First-principles data

According to r²SCAN, tetragonal Ti-Fe-Co compound TiFeCo₂ in P4/mmm has an average QTAIM atomic volume of Ti of 9.4 Å3, an average QTAIM atomic volume of Fe of 11.9 Å3 and an average QTAIM atomic volume of Co of 14.0 Å3.
According to r²SCAN, orthorhombic palladium chromium oxide PdCrO₄ in Cmcm has an average QTAIM atomic volume of Pd of 13.4 Å3, an average QTAIM atomic volume of Cr of 7.5 Å3 and an average QTAIM atomic volume of O of 14.2 Å3.